{"compound": "Sr₂GeO₄ (strontium orthogermanate)", "space_group": "#40", "method": "r2SCAN meta-GGA", "volume per atom [A^3/atom]": 16}
{"compound": "scandium gallium aluminum nitride (ScGa₂AlN₄)", "space_group": "#38", "system": "+0.75% uniaxial strain along [100]", "method": "MACE-MPA-0 (machine-learned potential)", "E_strain [meV atom⁻¹]": 0.468, "uniaxial stress σ (positive in tension) [GPa]": 1.649}
{"compound": "intermetallic PtAu₂", "space_group": "#12", "system": "-1.2% uniaxial strain along [100]", "method": "EAM (force field)", "lowest zone-centre optic mode frequency (negative when imaginary) [1/cm]": 73.99}
{"compound": "1T-PtS2", "space_group": "P-3m1", "system": "+3% biaxial strain in the (10-10) plane", "method": "rVV10", "E_strain [meV atom⁻¹]": 11.55, "avg. in-plane stress (+ = tension) [GPa]": 3.100}
{"compound": "Al4NAs2Sb", "space_group": "I-4", "method": "DFT (PBEsol)", "Hill-averaged shear modulus GH [GPa]": 41.70, "modulus of elasticity (Hill average) [GPa]": 107.4, "elastic stiffness constant C11 [GPa]": 124.7, "elastic stiffness constant C12 [GPa]": 64.06, "elastic stiffness constant C13 [GPa]": 66.65, "elastic stiffness constant C33 [GPa]": 114.1}
{"compound": "intermetallic Ba₂Ni₃Ga", "space_group": "#25", "method": "DFT (PBEsol)", "bulk elastic modulus [GPa]": 57}
{"compound": "LaMn2Ga2", "space_group": "I4/mmm", "method": "HSE06 hybrid DFT", "remark": "not the ground state", "density of states within about 0.2 eV of the Fermi energy [states/eV per atom]": 0.518, "spin polarization near EF [%]": -17.96, "Hill-averaged shear modulus GH [GPa]": 43.88, "modulus of elasticity (Hill average) [GPa]": 107.6, "elastic stiffness constant C11 [GPa]": 119.8, "elastic stiffness constant C12 [GPa]": 30.90}
{"compound": "strontium zinc oxide (SrZn₃O₄)", "space_group": "#221", "method": "r2SCAN meta-GGA", "volume per atom [A^3/atom]": 12}
{"compound": "RbSiH₂", "space_group": "#5", "method": "r2SCAN meta-GGA", "remark": "without LO-TO splitting", "maximum zone-center phonon frequency (no LO-TO splitting) [1/cm]": 1939}
{"compound": "lead cadmium selenide (Pb₆CdSe₇)", "space_group": "#139", "system": "+1% biaxial strain in the (110) plane, other dimensions held", "method": "GFN1-xTB (tight binding)", "E_strain [meV atom⁻¹]": 3.611, "avg. in-plane stress (+ = tension) [GPa]": 2.071}
{"compound": "cesium gold hydride (Cs₂AuH₅)", "space_group": "#107", "method": "PBEsol+D3", "lowest zone-centre optic mode frequency (negative when imaginary) [1/cm]": 50.36}
{"compound": "Ca2AuCuP2", "space_group": "P-6m2", "method": "HSE06 hybrid DFT", "formation energy [eV/atom]": -0.9}
{"compound": "Zn3InAlS6", "space_group": "R3", "method": "r2SCAN+D4", "effective mass of electrons [m_e]": 0.26}
{"compound": "GeBi₄STe₆", "space_group": "#164", "method": "r2SCAN+rVV10", "computed Eg^dir [eV]": 0.594}
{"compound": "BeZnTe2", "space_group": "I-42d", "method": "PET-MAD-S 1.6 (machine-learned potential)", "elastic stiffness constant C44 [GPa]": 40.44, "Poisson's ratio (Hill)": 0.245, "longitudinal wave velocity of the polycrystalline aggregate [km/s]": 4.120, "transverse acoustic velocity vT in polycrystalline form [km/s]": 2.393, "Debye temperature ΘD from the average sound velocity [K]": 268.8}
{"compound": "ZnTiO₃ (zinc metatitanate)", "space_group": "#36", "system": "-1.5% uniaxial strain along [010]", "method": "SevenNet-0+D3(BJ) (machine-learned potential)", "E_strain [meV atom⁻¹]": 0.990, "uniaxial stress σ (positive in tension) [GPa]": -1.995}